Si-N bond breaking by acid hydrolysis (H3O⁺ in water, Si3N4 cluster model Si(NH2)2(OH)-N(SiH3)2) (associative pathway, 3 additional explicit waters, etchant concentration 1 mol/L) was studied in ωB97M-V/C-PCM//B3LYP-D4 (remark: this method missed its lab check; probably overstates the barrier, as another protonated group would leave first; ωB97M-V's Si-N barriers are far below those from measured etch rates), where its Δ‡G at 25 °C (greatest increase from the reactants or any preceding local minimum) equals 82.1 kJ mol⁻¹ and its log10 k (Eyring, per bond, k in s⁻¹, 25 °C, 1 M etchant) equals -1.6.

Within rev-vdW-DF2, a pseudomorphic Al film on monolayer WSe2 (remark: the same calculation in r2SCAN+rVV10 missed its lab check on wetting) is found to have a formation energy per atom of monolayer 1 relative to the unstrained bulk metal (negative = wetting) of 1.11 eV, a layer 2 addition energy per atom, relative to the equilibrium bulk metal of 0.31 eV, a layer 3 addition energy per atom, relative to the equilibrium bulk metal of 0.13 eV, a formation energy of the first monolayer per unit area, from the bulk metal and the bare substrate of 1.88 J m⁻² and a first-layer binding energy per atom with respect to isolated gas-phase atoms (positive if bound) of 2.23 eV.

Within r2SCAN+rVV10, the reaction Si-C + H2 → Si-H + H-C of one molecule with one Si-C bond in amorphous SiOCN with 11% H (modelled as Si40O40N18C10H14) (at one 1.98 Å bond picked for a low product, with the attacked Si bonded to 3 O and 1 C, and the leaving C to 2 H and 2 Si at angles of 101°, 102° and 140° to the bond, at the transition state) (remark: the glass is a bond-switching model; other bonds change too) is found to have a ν_imag (rest of the glass frozen) of 1313 1/cm, a leaving-group distance d(Si–C_lg) at the attacked Si of 2.44 Å, a d(Si–H) between the attacked atom and the attacking atom from the molecule of 1.69 Å, an internuclear distance r between the attacking and transferred H atoms of the molecule of 0.98 Å and an internuclear distance r from the migrating H to the leaving-group C of 1.56 Å.

the aqueous oxidation of the Si-Si bond of SiH(SiH3)F-SiH3 (a cluster model of silicon) by H2O2 (3 further explicit waters, etchant at 1 mol/L, multistep oxidation) was studied in r2SCAN-D4/SMD//B3LYP-D4 (remark: this method missed its lab check), where its Gibbs free energy of association of the separated reactants into the reactant complex at 25 °C equals 21.8 kJ mol⁻¹, its free energy of the adduct intermediate relative to the isolated reactants at 25 °C equals 34.7 kJ mol⁻¹, its free energy of the second transition state (Si–O bond forming, Si–Si and O–O bonds breaking, hydrogen transfer) with respect to the isolated reactants at 25 °C equals 37.3 kJ mol⁻¹ and its G_rel of the product complex (25 °C, reference: infinitely separated reactants) equals -492.0 kJ mol⁻¹.

The reaction MoO2Cl2 → MoOCl2* + O* at a full inhibitor layer of butanethiol (bound by BuSH → C4H9S* + ½ H2; 6.1 per nm²) on Co(0001) (clean surface) (1.47 nm² supercell) was studied in optB88-vdW//r2SCAN+rVV10 (remark: not checked against measurements; the inhibitors move aside, over an unknown barrier; the top may be a constrained point on the way into the layer), where its transition-state energy referenced to the reactants at infinite separation equals 2.18 eV and its E_TS(inhibited) − E_TS(uninhibited), each at its best site equals 3.68 eV.

the dissociation of adsorbed ZnCl2 into adsorbed ZnCl and Cl on Zn-precovered Rh(111) (11.9 Zn atoms per nm²) (surface cell area 1.01 nm²) was studied in r2SCAN+rVV10//rev-vdW-DF2 (remark: the same calculation in rev-vdW-DF2 missed its lab check on clean surfaces' barriers; the surface itself rearranges; the layer rearranges into a higher form than its reference, and a lower one may exist; the slab's lower magnetic state isn't used; the top lies below the separated reactants or products), where its transition-state energy relative to the separately adsorbed products equals -0.09 eV.

Within r2SCAN+rVV10, the band of the bend of OH bonded to Si (mixed with the Si-O stretch of OH bonded to Si; the lower in wavenumber of 2 such; 3 modes per cell) at the reacting site before the step O-H* + Si(nPr)Cl3 → O-SiCl3* + C3H8 on (101) surface of α-cristobalite SiO2 with 4.9 Q³ silanols/nm² (cell area 1.6 nm²) (remark: such values missed their lab check in r2SCAN+rVV10) is found to have a lowest harmonic normal-mode frequency within the band of 901 1/cm, a position of the band's highest-lying mode in the harmonic approximation of 915 1/cm, a ν̃_harm (E ⊥ surface) of 915 1/cm and an ω_harm (E ∥ surface) of 909 1/cm.

A metal with a share of the trapped electrons at interstitial H (charge -1; with two electrons trapped on metals) in amorphous mixed oxide of indium, gallium and zinc in the atomic proportions 2:1:1 was studied in HSE06 ΔSCF on r2SCAN geometries (remark: not checked against measurements; a learned potential made the glass; without the cell's charged background, about 0.2 eV higher per unit of positive charge; most sites may ionize in a larger cell; some sites aren't minima in HSE06; most sites include a lasting rearrangement of the glass; most sites are probably less stable than at charge +1), where its average In 3d binding energy shift for 36 sites occupied by In, with respect to the In average in the defect-free film equals -0.42 eV, its In 3d XPS binding-energy shift from the element's average in the defect-free film (lowest of 36 sites occupied by In) equals -1.13 eV, its In 3d chemical shift with respect to the average In 3d binding energy in the defect-free film, highest of 36 sites where that atom is indium equals 0.18 eV, its In 3d BE shift vs. the defect-free film's In mean (average of the 9 sites with 3 O as bonded neighbors) equals -0.35 eV, its In 3d BE shift vs. the defect-free film's In mean (average of the 20 sites with 4 O as bonded neighbors) equals -0.41 eV and its In 3d BE shift vs. the defect-free film's In mean (average of the 7 sites with 5 O as bonded neighbors) equals -0.55 eV.